Calculated properties

Calculations on BaZnOS (barium zinc oxysulfide) (Cmcm) (-1% uniaxial strain along [100]) with PBEsol yield a strain energy per atom of 0.727 meV atom⁻¹ and an applied uniaxial stress (σ > 0 for tension) of -1.097 GPa. With Tersoff (force field), we obtain for SiGe (Pmm2) (+2.4% biaxial strain in the (001) plane, other dimensions held) a strain energy per atom of 14.52 meV atom⁻¹ and an average in-plane normal stress (+ tensile, − compressive) of 4.328 GPa. With PET-OMAD-S (machine-learned potential), we obtain for a freestanding sheet of GeS (germanium monosulfide) (+2.4% uniaxial strain in its plane, at right angles to a shortest lattice vector, other dimensions held) a strain energy per atom of 1.683 meV atom⁻¹ and a σ_2D (uniaxial, tensile positive) of 0.529 N/m. With PET-OMat-S (machine-learned potential), we obtain for WMoIrCoCu4 (Amm2) (+1% biaxial strain in the (001) plane, other dimensions held) a strain energy per atom of 3.572 meV atom⁻¹ and an average in-plane normal stress (+ tensile, − compressive) of 4.135 GPa. With PW91, we obtain for altaite (lead telluride) (+1.5% uniaxial strain along [001]) a strain energy per atom of 2.345 meV atom⁻¹ and an applied uniaxial stress (σ > 0 for tension) of 1.449 GPa. With GFN1-xTB (tight binding), we obtain for Bi2Se (P-3m1) (+0.5% biaxial strain in the (0001) plane) (remark: doubtful: it relaxed to a cell whose proportions differ from the given one's by over 8%) a strain energy per atom of 0.052 meV atom⁻¹ and an average in-plane normal stress (+ tensile, − compressive) of 0.191 GPa. Calculations on RuNiAl2 (P4/mmm) (+2.4% uniaxial strain along [001]) with LAK (remark: doubtful: it includes the strain energy of another functional's geometry) yield a strain energy per atom of -1.086 meV atom⁻¹. Calculations on high tridymite (silica) (-1% uniaxial strain along [1-100]) with non-SCC DFTB (tight binding) yield a strain energy per atom of 0.783 meV atom⁻¹ and an applied uniaxial stress (σ > 0 for tension) of -1.537 GPa.